Computed values

At the harmonic transition-state theory on r2SCAN+rVV10//rev-vdW-DF2 level, the reaction Rh(hfac)(CO)2* → Rh(CF3C(O)CC(CF3)O)(CO)2* + H* on Rh(211) precovered with 10.1 H per nm² (1.78 nm² cell, hfac: hexafluoroacetylacetonate) (remark: the same calculation in rev-vdW-DF2 missed its lab check on clean surfaces' barriers; the barrier may be far too high, as the path may not begin at the reactant's lowest pose; the slab's lower magnetic state isn't used; may be too fast, as any rise to the separated fragments isn't counted) shows a log10 of the forward rate constant in s⁻¹ at 200 °C of -0.6, a log10 of the forward rate constant in s⁻¹ at 300 °C of 2.0, a log10 of the forward rate constant in s⁻¹ at 400 °C of 3.8 and a log10(s_r) at 300 °C, with s_r the reactive sticking coefficient without blocking by the layer of 0.0.

According to ωB97M-V//ωB97X-D3(BJ), gaseous BMe(SiMe3) (name: methyl(trimethylsilyl)boron) (remark: not checked against measurements) has an adiabatic IE of 5.84 eV.

At the B3LYP-D4/C-PCM level, the third intermediate in the aqueous cleavage of the Zr-O bond of Zr(OH)3-OZr(OH)3 (a cluster model of ZrO2) by two HF (3 further explicit waters, etchant at 1 mol/L, its parts already together, a path on which the metal first binds the new group; at this point: with the bond whole and a new group other than water on the metal) shows a Zr-O bond distance (bond to the leaving group) of 2.169 Å.

According to r2SCAN on r2SCAN+rVV10 geometries, a free-standing (100) film of 7 cation layers cut from rock salt (Fm-3m) MgO (3×3 cell, bare, doped with 1 Be for Mg per 79 Å² cell, dopants in the second cation layer) (remark: not checked against measurements) has a solution energy (taking up wurtzite BeO and giving off rock-salt MgO) of 1.665 eV per Be and a dopant-induced shift in the vacuum-level step ΔE_vac (dopant side minus far side) of -0.32 eV.

At the r2SCAN+rVV10 with HSE06 band edges + a hydrogenic model with r2SCAN's band mass level, phosphorus at the sulfur position in rock salt PbS (growth conditions chosen to minimise the dopant's formation energy, chemical potentials of -0.04 eV (P) and -1.31 eV (S) referenced to the elements) (remark: not checked against measurements) shows an energy of formation for net charge 0 with the electron chemical potential at the VBM of 0.65 eV.

At the transition-state theory on PBEsol with r2SCAN+rVV10's prefactor level, Pt adatom at a close-packed Au(100) step (remark: the same calculation in r2SCAN+rVV10 missed its lab check on barriers; the adatom is metastable, as it's lower once it enters or rearranges the surface) shows a step-edge diffusion hop rate per path along the lower side of the step at 25 °C of 2.3 s⁻¹, a step-edge diffusion hop rate per path along the lower side of the step at 100 °C of 630 s⁻¹, a step-edge diffusion hop rate per path along the lower side of the step at 250 °C of 380000 s⁻¹ and a step-edge diffusion hop rate per path along the lower side of the step at 400 °C of 1.3e+07 s⁻¹.

At the HSE06 on r2SCAN geometries level, a Zn atom (with a share of the trapped electrons; neighbours O at 1.93, 2.03 and 2.15 Å; nearest metal In at 2.60 Å; 1.76 Å from the defect) at an O vacancy (charge 0; the missing O was bonded to 1 In and 2 Zn; nearest metals In at 1.2 Å, Zn at 1.8 Å, Zn at 1.8 Å, In at 3.4 Å and Zn at 3.5 Å) in amorphous In-Zn oxide (In:Zn = 1:1) (remark: such values missed their lab check; a learned potential made the glass) shows a ⁶⁷Zn C_Q of -22.2 MHz and a η_Q of 0.77.

At the r2SCAN level, an O atom (bonded to 2 In and 1 Ga; 3.32 Å from the defect) at an O vacancy (charge +2; the missing O was bonded to 2 In and 1 Ga; nearest metals In at 1.7 Å, Ga at 2.1 Å, In at 2.5 Å, Ga at 2.8 Å and Zn at 3.0 Å) in In-Ga-Zn oxide (amorphous, 2:3:1 metal atomic ratio) (remark: such values missed their lab check; a learned potential made the glass; includes a lasting rearrangement of the glass) shows a ¹⁷O quadrupolar coupling constant C_Q of 4.97 MHz and a η_Q of 0.54.

At the HSE06-D3(BJ)//r2SCAN+rVV10 with a CCSD(T) cluster correction level, the reaction (O)2Si(OEt)2* + H2O → (O)2Si(OH)(OEt)* + EtOH (co-reactant's ligand exchange; following O-H* + Si(OEt)4 → O-Si(OEt)3* + EtOH and then O-H* + O-Si(OEt)3* → (O)2Si(OEt)2* + EtOH; the grafted Si is bonded to two O of the surface) on amorphous SiO2 with a surface OH density of 4.1 nm⁻² (in-plane supercell area of 1.45 nm²) (remark: not checked against measurements; one patch of a glass that a learned potential made) shows a reactant adsorption energy (negative if bound) of -0.46 eV, an E_rxn (non-interacting reactants to non-interacting products) of 0.30 eV, a relative energy of the adsorbed product state before desorption (separated reactants = 0) of -0.38 eV and an energy of desorption of the volatile reaction product of 0.68 eV.

At the HSE06 level, an O vacancy holding one H in amorphous In-Sn oxide (In:Sn = 1:1) (remark: a learned potential made the glass; not checked against measurements) shows a SD over sites of the lowest one-hop barrier from H on a metal to a hydroxyl, charge state +1 of 0.19 eV.

According to ωB97X-D3(BJ), the encounter complex of RuCl2(CO)2 and CH3OH en route to the oxidative-addition product RuH(CH3O)Cl2(CO)2 in the gas phase (calculated as a singlet) has an oxygen–hydrogen distance for the bond that the reaction cleaves of 0.97 Å, an O–H Mayer BO (bond cleaved in the reaction) of 0.92, a ruthenium–oxygen distance for the bond that the reaction forms of 2.12 Å, a Mayer bond order of the Ru–O bond formed in the reaction of 0.31, a ruthenium–hydrogen distance for the bond that the reaction forms of 2.55 Å and a Mayer bond order of the Ru–H bond formed in the reaction of 0.00.

At the HSE06-D3(BJ)//r2SCAN+rVV10 level, the etch step (*Ge)2GeF2 + Cl2(g) → (*Ge)GeClF2 + *GeCl (Cl2 breaking the Ge-Ge back bond; once the site has reacted with 1 F2) on Ge(111), with one F on each top Ge atom (1.25 nm² cell) (remark: r2SCAN+rVV10 missed its lab check on barriers; a lower path may exist; an adsorbed atom starts beneath the surface) shows an activation barrier relative to the adsorbed state of 0.98 eV, a transition state energy with respect to the separated reactants of 0.76 eV and an overall activation energy, taken as the largest climb from any state to a later one of 0.98 eV.